## In2TeSe (space group Cm), sheet, 2 layers
PBE+D3(BJ) results
cleavage energy E<sub>cl</sub>: 0.32 J/m^2